Within HISS, a (10-10) slab of Ni5Mn (film thickness ca. 7 Å, Miller–Bravais indices {11-20} in the underlying hexagonal lattice) (remark: doubtful) is found to have a work function of 4.02 eV. A (1 1 0) slab of Ag2W5 (C2/m) (8.7 Å thin film) was studied in SG4, where its work function equals 4.50 eV. Within HSE06, a (1 0 0) slab of CoTa2 (I4/mcm) (6.1 Å thin film) is found to have a work function of 3.41 eV. Within LDA, a (1 1 0) slab of ZnScMg2 (P4mm) (13.3 Å thin film) is found to have a work function of 3.74 eV.